Simulation summary

HfGeO4 (hafnium germanate) (I41/amd) by DFT (r2SCAN) → density ρ 7.51 g/cc, formation energy with respect to competing phases 20 meV per atom, atomisation energy per atom 6.41 eV/atom
Y2HgTl (Fm-3m) by DFT (r2SCAN) (remark: the magnetic order is undecided) → site magnetic moment (max.) 0.16 μ_B, magnetisation μ0M 0.07 T, magnitude of the spin polarization at the Fermi level 29 %, energy of the lowest non-ferromagnetic order relative to the ferromagnetic state 4 meV per magnetic atom
YTa7O19 (P-6c2) by the study of doping limits (r2SCAN, against HSE06's band edges) → n-type Fermi-level limit below EC 0.21 eV, EF − EV at the p-type doping limit 1.85 eV
Zr3Te2 (I4/mmm) by r2SCAN+D4 → interlayer slip barrier per unit area 5.69 meV/Å^2, interlayer slip barrier (harder-to-shear interface if there are two) 5.69 meV/Å^2
CaPt4Ga2 (I4/mmm) by DFT (r2SCAN) → V/N 16.7 Å³/atom
Er3CuSnS7 (P63) by r2SCAN+rVV10 → formation energy -1.67 eV/atom
W23Rh48Ge (Pm) by DFT (r2SCAN) → bulk modulus K 306 GPa
ZnBeS2(102) surface (I-42d) by DFT (r2SCAN) → VBM depth below vacuum 6.56 eV
Ga4SnSb2S (I-42m) by r2SCAN+rVV10 → formation energy -0.23 eV/atom
Li3Rh2Bi2 (R-3m) by DFT (r2SCAN) → bulk modulus K 65 GPa
ThSe3 (P21/m) by r2SCAN+rVV10 → V/N 29.1 Å³/atom
CuIn2PSe2 (I-4m2) by DD-r2SCANH with spin-orbit coupling → excess of the smallest direct bandgap over the fundamental bandgap at the DD-r2SCANH level 0.00 eV
La8Ge5S (I-4) by DFT (r2SCAN) → V/N 28.8 Å³/atom
LaZn2Al2 (I4/mmm) by DFT (r2SCAN) → vF (rms) 7.57 10⁵ m/s, plasma energy along the a direction 5.17 eV, plasma frequency for light polarized along b 5.17 eV, ħω_p,c 3.78 eV
Li2AgAl (F-43m) by DFT (r2SCAN) → density ρ 4.00 g/cc, formation energy with respect to competing phases -11 meV per atom, atomisation energy per atom 2.63 eV/atom, density of states at the Fermi level 0.31 per eV per atom
CoNb4Te4 (Pbam) by r2SCAN+rVV10 → elongation of the equilibrium crystal habit 7.4, flatness of the crystal's equilibrium form 1.07, Wulff area ratio A_{hkl}/A_total for the dominant form 54 %, ⟨γ⟩_Wulff 0.24 J/m2, E_form (5 nm NP) -0.410 eV/atom, sphericity Ψ of the equilibrium particle shape 0.63
Ba8InCr7F40 (P1) by r2SCAN+U → density ρ 4.91 g/cc, formation energy with respect to competing phases 7 meV per atom
W15CrRh48 (Fmm2) by DFT (r2SCAN) → formation energy -0.27 eV/atom
Mg4NiSn(011) surface (Immm), non-spin-polarized by DFT (r2SCAN) → work function Φ 3.76 eV
SrRh4Zn8(111) surface (I4/mmm) by DFT (r2SCAN) → surface energy per unit area 1.27 J/m2
Ba3FeTa2O9(10-12) surface (P-3m1) by DFT (r2SCAN) → surface energy per unit area 1.11 J/m2
ScNiGa (C2/m) by DFT (r2SCAN) → magnetization M 0.00 μB/atom
Nb2MoO8 (P1) by G₀W₀@r2SCAN (with r2SCAN's spin-orbit coupling added) → minimum vertical band gap from one-shot GW with spin-orbit coupling 4.13 eV, theoretical direct QP gap minus fundamental QP gap (G_0W_0, SOC included) 0.47 eV
Pd2SeS (P-4m2) by DFT (r2SCAN) → bulk modulus K 99 GPa